Calculated properties

## amorphous MoO3 with 4.1 OH/nm² (model of the native oxide on Mo), reaction O-[C6H11]* + Ru(EtCp)2 → O-Ru(EtCp)* + [C6H11]EtCp (Ru(EtCp)2 = bis(ethylcyclopentadienyl)ruthenium) at a full inhibitor layer of 3-hexyne (bound by hexyne + H* → C6H11*; 2.7 per nm²), less one molecule per cell,, 1.46 nm² cell, gas at 10 Pa
transition-state theory on optB88-vdW//r²SCAN+rVV10 results
remark: not checked against measurements; one patch of a glass that a learned potential made; with estimated vibrations
log10[k(250 °C)/s⁻¹] for the adsorbed precursor state reacting: -21.2

## amorphous SiO2 with 4.1 OH/nm², reaction [C4H9O3P]H* + Hf(MeCp)2Me(OMe) → [C4H9O3P]Hf(MeCp)2(OMe)* + CH4 (Hf(MeCp)2Me(OMe) = methoxo(methyl)bis(methylcyclopentadienyl)hafnium) at a full inhibitor layer of butylphosphonic acid (bound by BuPO3H2 + OH* → PC4H10O3* + H2O; 3.4 per nm²), 1.45 nm² cell, gas at 10 Pa
transition-state theory on ωB97M-V//r²SCAN+rVV10 results
remark: not checked against measurements; from a constrained structure, not a true saddle; one patch of a glass that a learned potential made; the slab has a lower form; the top may be a constrained point on the way into the layer; with estimated vibrations
log10[k(250 °C)/s⁻¹] for the adsorbed precursor state reacting: -0.5
log10 of the reactive sticking coefficient at 250 °C: -10.3

## clean Cu(100), reaction MoCl5 → MoCl4* + Cl* at a full inhibitor layer of butanethiol (bound by BuSH → C4H9S* + ½ H2; 5.9 per nm²), 1.01 nm² cell
optB88-vdW//r²SCAN+rVV10 results
remark: not checked against measurements; an unconfirmed saddle; the adsorbed precursor is ionized, so this holds only at about one per cell
barrier height measured from the adsorbed state: 2.04 eV

## bare Mo(110), MoF6 adsorbed on a full inhibitor layer of aniline (bound by aniline → C6H6N* + ½ H2; 2.6 per nm²), 1.54 nm² cell
r²SCAN+rVV10 results
remark: not checked against measurements; the adsorbed precursor is ionized, so this holds only at about one per cell
molecular adsorption energy (negative if bound): -2.11 eV

## bare Ru(0001), reaction Mn(EtCp)2 → C14H17Mn* + H* (by C-H scission; Mn(EtCp)2 = bis(ethylcyclopentadienyl)manganese), 1.01 nm² cell, gas at 10 Pa
transition-state theory on optB88-vdW//r²SCAN+rVV10 results
remark: r2SCAN+rVV10 missed its lab check on sticking probabilities; crowded by its periodic images; other bonds change too
log10(k_rev/s⁻¹) at 250 °C: 5.1

## bare W(110), ZrCl4 adsorbed on a full inhibitor layer of butanethiol (bound by BuSH → C4H9S* + ½ H2; 6.1 per nm²), less one molecule per cell,, 1.48 nm² cell, gas at 10 Pa
transition-state theory on optB88-vdW//r²SCAN+rVV10 results
remark: not checked against measurements; it binds more strongly between the inhibitors; rates may be too high at low temperature; the reference layer relaxed to a lower form; with estimated vibrations
log10 θeq of the intact molecule at 250 °C, neglecting reactions: -7.2

## Si(100)-(2×1), with one H on each dimer atom, carrying the product of Si-H* + Ru(EtCp)(dmpd) → Si-Ru(EtCp)* + Hdmpd, H2 adsorbed, 1.18 nm² cell, gas at 10 Pa
transition-state theory on rev-vdW-DF2//r²SCAN+rVV10 results
remark: not checked against measurements; the reference surface relaxed to a lower form
log10 θeq of the intact molecule at 250 °C, neglecting reactions: -4.9

## bare Ru(0001) versus α-cristobalite SiO2(101) with 4.9 OCH3 per nm², initial uptake of RuO4 with no inhibitor, precursor at 10 Pa
transition-state theory on optB88-vdW//r²SCAN+rVV10 (no better than guessing on published processes) results
remark: r2SCAN+rVV10 missed its lab check on sticking probabilities; first steps on ideal surfaces, not a film's selectivity; this approach missed its lab check on selectivity; uptake on Ru(0001) may be too high
log10 of the uptake rate on Ru(0001) over that on methoxylated cristobalite (150 °C): 9.2
log10 of the uptake rate on Ru(0001) over that on methoxylated cristobalite (250 °C): 8.3
log10 of the uptake rate on Ru(0001) over that on methoxylated cristobalite (350 °C): 7.7

## amorphous HfO2 with 6.7 OH per nm², reaction [C6H6N]* + InMe3 → Me* + [C6H6N]InMe2 (InMe3 = trimethylindium) at a full inhibitor layer of aniline (bound by aniline + OH* → C6H6N* + H2O; 4.2 per nm²), less one molecule per cell,, 1.19 nm² cell
ωB97M-V//r²SCAN+rVV10 results
remark: not checked against measurements; one patch of a glass that a learned potential made
reaction energy from the separated reactants to the separated products: 1.09 eV

## clean CoSi2(111) whose top three atomic planes are Si, Co and Si, in that order, MoCl5 adsorbed on a full inhibitor layer of butanethiol (bound by BuSH → C4H9S* + H*; 3.6 per nm²), 1.10 nm² cell
r²SCAN+rVV10 results
remark: the adsorbed precursor is ionized, so this holds only at about one per cell
nearest-neighbour distance from the molecule's Cl to inhibitor H: 2.54 angstrom
z-position of the precursor Mo relative to the top heavy atom of the undisturbed layer: -0.5 angstrom
sum of the Bader net atomic charges over the adsorbed molecule: -0.78 e

## hydroxylated monoclinic ZrO2(-111), with 4.5 bridging OH per nm², reaction Ru(acac)3 → RuC15H21O6* (in which its C bonds to the surface's O; Ru(acac)3 = tris(acetylacetonato)ruthenium), 1.33 nm² cell, gas at 10 Pa
transition-state theory on rev-vdW-DF2//r²SCAN+rVV10 results
remark: this method missed its lab check on sticking probabilities; a lower, reacted state exists; crowded by its periodic images
log10[k(250 °C)/s⁻¹] for the adsorbed precursor state reacting: 5.4

## wurtzite CoO(0001) with 5.7 bridging OH per nm² (a model of cobalt's native oxide), reaction Ru(EtCp)2 → C14H17Ru* + H* (by C-H scission, and then H2O leaves to the gas; Ru(EtCp)2 = bis(ethylcyclopentadienyl)ruthenium) at a full inhibitor layer of 3-hexyne (bound by hexyne + H* → C6H11*; 2.8 per nm²), less one molecule per cell,, 1.40 nm² cell, gas at 10 Pa
transition-state theory on rev-vdW-DF2//r²SCAN+rVV10 results
remark: not checked against measurements; this method nearly closes the oxide's gap; with estimated vibrations
log10 of the net turnover frequency in s⁻¹ at 150 °C, neglecting competing reactions: -11.2
log10 of the net turnover frequency in s⁻¹ at 250 °C, neglecting competing reactions: -8.8
log10 of the net turnover frequency in s⁻¹ at 350 °C, neglecting competing reactions: -7.5

## fluorine-terminated TiN(111) with fluorine on every site that the next nitrogen layer would occupy, reaction F* + Hf(NEtMe)4 → NEtMe* + HfF(NEtMe)3 (Hf(NEtMe)4 = tetrakis(ethylmethylamido)hafnium), 0.93 nm² cell
r²SCAN+rVV10 results
remark: a structure isn't fully relaxed; crowded by its periodic images
transition-state Bader charge of the reacting F atom: -0.78 e
transition-state Bader charge of the reacting Hf atom: 2.46 e
transition-state Bader charge of the reacting N atom: -1.15 e

## amorphous Si3N4 with 4.3 NH2 and 4.3 NH per nm², reaction N-H* + Ru(tmm)(CO)3 → N-Ru(CO)3(tmm·H)* (Ru(tmm)(CO)3 = tricarbonyl(trimethylenemethane)ruthenium) at a full inhibitor layer of phenol (bound by phenol → C6H5O* + H*; 1.7 per nm²), 1.16 nm² cell
optB88-vdW//r²SCAN+rVV10 results
remark: not checked against measurements; its edge-sharing tetrahedra may be unusually reactive; one patch of a glass that a learned potential made; the slab has a lower form
reaction energy to the adsorbed products, relative to the separated reactants: 0.05 eV

## clean Pt(111), tetrakis(dimethylamido)hafnium adsorbed on a full inhibitor layer of butanal (bound by butanal → C4H7O* + ½ H2; 5.4 per nm²), 1.67 nm² cell
r²SCAN+rVV10 results
remark: not checked against measurements; the reference layer relaxed to a lower form
molecular adsorption energy (negative if bound): -0.63 eV

## clean c-TaN(100), distorted, ethanol adsorbed, 1.54 nm² cell, gas at 10 Pa
transition-state theory on r²SCAN+rVV10 results
remark: not checked against measurements; a structure isn't fully relaxed; the ideal slab's distortion is peculiar to this cell
log10 θeq of the intact molecule at 250 °C, neglecting reactions: -1.0

## amorphous Al2O3 with 7.2 OH/nm², reaction C4H7O2* + H2 → nPrCOOH + H* at a full inhibitor layer of butanoic acid (bound by nPrCOOH + OH* → C4H7O2* + H2O; 4.5 per nm²), 1.11 nm² cell, gas at 10 Pa
transition-state theory on optB88-vdW//r²SCAN+rVV10 results
remark: r2SCAN+rVV10 missed its lab check on layers' densities and losses; a higher saddle may lie on the way; one patch of a glass that a learned potential made; the loss may only thin the layer; the reference surface relaxed to a lower form; the slab has a lower form
log10 of the net turnover frequency in s⁻¹ at 150 °C, neglecting competing reactions: -21.3
log10 of the net turnover frequency in s⁻¹ at 250 °C, neglecting competing reactions: -16.6
log10 of the net turnover frequency in s⁻¹ at 350 °C, neglecting competing reactions: -13.4
log10 of the net turnover frequency in s⁻¹ at 450 °C, neglecting competing reactions: -11.2

## a-WO3 with 4.1 OH/nm² (W native oxide model), reaction O-H* + MoO2Cl2 → O-MoO2Cl* + HCl at a full inhibitor layer of trimethoxy(propyl)silane (bound by Si(nPr)(OMe)3 + H* → SiC5H13O2* + CH4O; 2.0 per nm²), 1.46 nm² cell
optB88-vdW//r²SCAN+rVV10 results
remark: not checked against measurements; from a constrained structure, not a true saddle; one patch of a glass that a learned potential made
ΔE‡ relative to the separated reactants: 0.45 eV
barrier height measured from the adsorbed state: 1.20 eV
ETS(inhibited) − ETS(uninhibited), each at its best site: 0.72 eV

## bare Co(0001), reaction [C4H9O3P]H* + MoCl5 → [C4H9O3P]MoCl4* + HCl at a full inhibitor layer of butylphosphonic acid (bound by BuPO3H2 → PC4H10O3* + ½ H2; 5.4 per nm²), 1.47 nm² cell, gas at 10 Pa
transition-state theory on r²SCAN+rVV10 results
remark: not checked against measurements; from a constrained structure, not a true saddle; the adsorbed precursor is ionized, so this holds only at about one per cell; with estimated vibrations
log₁₀ of the Arrhenius prefactor for the surface reaction starting from the adsorbed state, in s⁻¹, at 400 °C: 12.1
log10[k(400 °C)/s⁻¹] for the adsorbed precursor state reacting: -19.4